[r²SCAN] monoclinic In3Au2La (C2/m), (201) slab: work function Φ = 3.4 eV
[r²SCAN] Sc2Ta3Ge4 (P21/c), (011) surface: work function Φ = 4.2 eV
[r²SCAN] tetragonal Cu2SrGe2 (I4/mmm), (103) slab: work function Φ = 3.6 eV
[r²SCAN+rVV10] La4Al3O10 (I4/mmm), (001) surface: work function Φ = 2.9 eV
[PBEsol] monoclinic Pd6B (C2/c), (001) slab: work function Φ = 5.2 eV
[r²SCAN] monoclinic CuHf2As (P2_1/m), (10-1) slab: work function Φ = 4.3 eV
[r²SCAN+rVV10] tetragonal Nb3Si, (110) slab: work function Φ = 3.7 eV
[r²SCAN] hexagonal Y4PbN3 (P6_3/mmc), (10-12) slab: work function Φ = 2.9 eV
[PBEsol] orthorhombic AlZr4C2 (Cmcm), (130) slab: work function Φ = 3.8 eV
[r²SCAN] orthorhombic AlMoGe (F222), (101) slab: work function Φ = 4.7 eV
[r²SCAN] cubic AgCo3N (Pm-3m), (111) slab: work function Φ = 5.0 eV
[r²SCAN+U] VO2(B), (001) slab: work function Φ = 6.2 eV [measured: VO2 (P21/c): work function 4.81 eV]
[r²SCAN] tetragonal Zr5BN4 (I4/m), (310) slab: work function Φ = 2.7 eV
[r²SCAN+rVV10] rhombohedral Ru3FeCe2 (R-3m), (10-11) slab: work function Φ = 3.2 eV
[r²SCAN] tetragonal Pt4La4Sr (I4/m), (001) slab: work function Φ = 3.0 eV
[r²SCAN] cubic AlFeCo2 (Fm-3m), (331) slab: work function Φ = 4.5 eV